We ran hybrid DFT (HSE06) on triclinic Bi15MnO48Y16 (space group P1) and found that its calculated energy band gap is 3.3 eV.
We ran DFT (r2SCAN) on orthorhombic Ca3Cu2Zn3 (space group Cmcm) and found that its volume is 21 Å3/atom.
We ran DFT (r2SCAN) on a (101) slab of orthorhombic CaGePt (space group Pnma) and found that its r²SCAN adsorption energy of CO is -1.442 eV.
When ZrSnTe (space group P4/nmm) is calculated with DFT (r2SCAN), the compression modulus is 88 GPa.